First-principles data

crystal; symmetry; theory; reflectance (450 nm) [%]; reflectance (550 nm) [%]; reflectance (633 nm) [%]; reflectance (650 nm) [%]
RhPd₃Sb₂; Ibam, no. 72; r2SCAN meta-GGA; 47; 56; 59; 60
ZrCo₂Ga₃; P6/mmm, no. 191; r2SCAN meta-GGA; 40; 46; 50; 51
Au₄GaGe; P4/mmm, no. 123; r2SCAN meta-GGA; 55; 74; 85; 85
AgIn₅; Cmmm, no. 65; r2SCAN meta-GGA; 89; 89; 89; 89